Calculated properties

crystal, system, theory, remark, result
am-InGaZnO4, "O atom (bonded to 3 In and 1 Ga; 2.95 Å from the defect) at an O vacancy (charge +2; the missing O was bonded to 2 In, 1 Ga and 1 Zn; nearest metals Ga at 2.2 Å, Zn at 2.4 Å, In at 2.4 Å, In at 3.0 Å and Zn at 3.4 Å)", HSE06 on r2SCAN geometries, such values missed their lab check; a learned potential made the glass, quadrupole coupling C_Q of ¹⁷O 2.73 MHz
amorphous In-Ga-Zn oxide (In:Ga:Zn = 2:1:1), "O atom (bonded to 1 In, 1 Ga and 2 Zn; 3.40 Å from the defect) at an O vacancy (charge 0; the missing O was bonded to 1 In, 1 Ga and 1 Zn; nearest metals Zn at 1.5 Å, Ga at 1.7 Å, In at 2.1 Å, Ga at 2.9 Å and Zn at 3.5 Å)", r²SCAN, such values missed their lab check; a learned potential made the glass, quadrupole coupling C_Q of ¹⁷O -2.28 MHz; field-gradient asymmetry η 0.59
amorphous In-Zn oxide (In:Zn = 1:2), "O atom (bonded to 1 In and 3 Zn; 2.93 Å from the defect) (the lower in coupling of 2 such) at an O vacancy holding one H (charge -1; as H on metal; the missing O was bonded to 1 In and 3 Zn; nearest metals In at 1.9 Å, Zn at 1.9 Å, Zn at 2.3 Å, Zn at 2.4 Å and Zn at 3.6 Å)", r²SCAN, "such values missed their lab check; a learned potential made the glass; it may ionize in a larger cell; metals trap two of the electrons, and in HSE06 such forms are almost never as stable as charge +1", quadrupole coupling C_Q of ¹⁷O -2.53 MHz; field-gradient asymmetry η 0.62
amorphous In-Ga-Zn-O (In:Ga:Zn = 1:1:2), "O atom (neighbours Zn at 2.00 Å (which has 5 O), Zn at 2.05 Å (4 O), In at 2.10 Å (5 O), In at 2.12 Å (5 O); H at 2.23 Å; 2.23 Å from the defect) at interstitial H (charge -1; as H on metal; nearest metals Ga at 1.6 Å, Zn at 1.9 Å, Zn at 2.3 Å, In at 3.0 Å and Zn at 3.2 Å)", HSE06 on r2SCAN geometries, such values missed their lab check; a learned potential made the glass; usually not the lowest form at this charge; includes a lasting rearrangement of the glass, quadrupole coupling C_Q of ¹⁷O 3.33 MHz; field-gradient asymmetry η 0.25
amorphous In-Ga-Zn-O (In:Ga:Zn = 2:2:1), "O atom (bonded to 2 In and 2 Zn; 3.03 Å from the defect) at interstitial H (charge -1; as a hydroxyl; nearest metals In at 2.6 Å, In at 2.6 Å, In at 2.8 Å, Zn at 3.1 Å and In at 3.2 Å)", r²SCAN, "such values missed their lab check; a learned potential made the glass; metals trap two of the electrons, and in HSE06 such forms are almost never as stable as charge +1; includes a lasting rearrangement of the glass", quadrupole coupling C_Q of ¹⁷O 3.35 MHz; field-gradient asymmetry η 0.15
amorphous In-Ga oxide (In:Ga = 1:5), "O atom (bonded to 4 Ga at 1.86 to 2.17 Å), defect-free, quenched sample 1", r2SCAN with semicore states, such values missed their lab check; a learned potential made the glass, quadrupole coupling C_Q of ¹⁷O -2.94 MHz
amorphous In-Ga-Zn-O (In:Ga:Zn = 1:2:1), "O atom (bonded to 2 In and 2 Ga; 3.66 Å from the defect) at an O vacancy holding one H (charge +1; as H on metal; the missing O was bonded to 1 In, 2 Ga and 1 Zn; nearest metals Ga at 1.8 Å, In at 2.0 Å, Ga at 2.5 Å, Zn at 2.6 Å and Ga at 3.7 Å)", LAK on r2SCAN geometries, such values missed their lab check; a learned potential made the glass, quadrupole coupling C_Q of ¹⁷O 2.16 MHz
amorphous In-Ga-Zn-O (In:Ga:Zn = 2:1:2), "O atom (bonded to 2 In and 2 Zn; 3.54 Å from the defect) at an O vacancy (charge 0; the missing O was bonded to 2 In and 2 Zn; nearest metals Zn at 1.6 Å, Zn at 1.7 Å, In at 1.9 Å, In at 2.6 Å and Ga at 3.4 Å)", r²SCAN, "such values missed their lab check; a learned potential made the glass; the sign means little, as η is near 1", quadrupole coupling C_Q of ¹⁷O -1.09 MHz; field-gradient asymmetry η 1
amorphous In-Ga-Zn-O (In:Ga:Zn = 5:1:6), "O atom (bonded to 3 In at 2.09 to 2.10 Å), defect-free quenched configuration #3", LAK on r2SCAN geometries, such values missed their lab check; a learned potential made the glass, quadrupole coupling C_Q of ¹⁷O 4.15 MHz
amorphous In-Ga-Zn-O (In:Ga:Zn = 1:3:6), "O atom (bonded to 1 In, 1 Ga and 1 Zn; 3.13 Å from the defect) at an O vacancy holding one H (charge -1; as H on metal; the missing O was bonded to 1 In, 1 Ga and 1 Zn; nearest metals Ga at 2.1 Å, Zn at 2.3 Å, Zn at 3.1 Å, In at 3.4 Å and Zn at 3.5 Å)", r²SCAN, "such values missed their lab check; a learned potential made the glass; it may ionize in a larger cell; metals trap two of the electrons, and in HSE06 such forms are almost never as stable as charge +1", quadrupole coupling C_Q of ¹⁷O 3.92 MHz; field-gradient asymmetry η 0.77
amorphous In-Ga-Zn-O (In:Ga:Zn = 2:3:1), "O atom (bonded to 1 In and 2 Ga; 3.28 Å from the defect) at an O vacancy (charge +2; the missing O was bonded to 1 In, 2 Ga and 1 Zn; nearest metals Ga at 1.9 Å, Ga at 2.2 Å, Zn at 2.3 Å, In at 2.7 Å and Ga at 3.0 Å)", HSE06 on r2SCAN geometries, such values missed their lab check; a learned potential made the glass, quadrupole coupling C_Q of ¹⁷O 6.04 MHz
amorphous In-Ga-Zn-O (In:Ga:Zn = 4:1:1), "O atom (bonded to 3 In and 1 Ga at 1.98 to 2.29 Å), defect-free quenched configuration #4", LAK on r2SCAN geometries, such values missed their lab check; a learned potential made the glass, quadrupole coupling C_Q of ¹⁷O -1.60 MHz
a-In-Zn-O (cation ratio In:Zn = 1:3), "O atom (bonded to 4 Zn at 1.93 to 2.18 Å), defect-free quenched configuration #2", r²SCAN, such values missed their lab check; a learned potential made the glass, quadrupole coupling C_Q of ¹⁷O -1.76 MHz; field-gradient asymmetry η 0.48
amorphous In-Ga-Zn-O (In:Ga:Zn = 10:1:1), "O atom (bonded to 3 In at 2.03 to 2.12 Å), defect-free quenched configuration #3", r²SCAN, such values missed their lab check; a learned potential made the glass, quadrupole coupling C_Q of ¹⁷O -2.84 MHz; field-gradient asymmetry η 0.67